DFT results

Cu2InBS4 in #82
functional: r2SCAN
average volume per atom: 17.5 Å3/atom

CoAuCuBi3 in #164
functional: r2SCAN
average volume per atom: 21.8 Å3/atom